Compound  Space group  System  Theory  Result
Co5Mn6Gd3B4  P6/mmm  -  PBE+U  largest single-site spin moment (m_max) 7.000 μ_B
W2MoS3Se3  -  sheet, +2% biaxial strain in its plane  DFT-PBE  mean nearest-neighbour (NN) spacing 2.468 Å; distance between the outermost atomic planes 3.385 Å; minimum distance from S to its nearest neighbors 2.412 Å; first-shell S bond distance (max.) 2.443 Å
B4 zinc oxide  -  +1.6% uniaxial strain along [1-100]  MACE-MPA-0 (machine-learned potential)  energy difference ΔE with respect to the unstrained lattice 1.126 meV atom⁻¹; σ (uniaxial, tension positive) 1.828 GPa
NbZrSrKO6  F-43m  -  PBE0@PBE  calculated energy band gap 4.96 eV
RhRu3  P-6m2  -1.5% biaxial strain in the (0001) plane, other dimensions held  WC  DOS within ~0.2 eV of EF 0.864 states/eV per atom; mean Fermi speed 5.388 10⁵ m/s
TiZr6GeO16  C2  -2.4% biaxial strain in the (001) plane  DFT-PBE  hole effective mass (harmonic mean over directions) 1.962 m0; energy difference ΔE with respect to the unstrained lattice 8.659 meV atom⁻¹; mean in-plane stress σ∥ (positive = tensile) -5.242 GPa
InBNSb  P3m1  -  SCAN  DOS within ~0.2 eV of EF 0.118 states/eV per atom
NbSi2O6  C222  -  SevenNet-l3i5 (machine-learned potential)  min. optical phonon freq. at Γ (imag. as negative) 31.60 cm^-1